- hexagonal SiO2 (space group P6222, no. 180): DFT-PBEsol total energy with respect to the C2/c structure 6.59 meV per atom